Simulation summary

Formula; Space group; System; Method; Result; lab value
cotunnite HfO2; Pnma; (001) in-plane biaxial strain of +2.4%; GGA-PBEsol; "frequency of the lowest Γ-point optical mode (negative values denote imaginary frequencies) 81.53 1/cm; orientationally averaged electronic relative permittivity ε_r,∞ 5.812; orientationally averaged refractive index in the long-wavelength limit 2.411"; unstrained HfO2 (phase not stated): electronic permittivity 4 (from refractive index squared), refractive index 1.95 (infrared)
MgCdCu2; Fm-3m; -; HISS+SOC; computed E_g 0.00 eV; -
TaNbMo; I4/mmm; -; r²SCAN+SOC; mean atomic volume 17.1 Å3/atom; -
Zn2HfO4; C2/m; under biaxial strain of +1% in the (010) plane, other dimensions fixed; HSE06; computed E_g 4.47 eV; -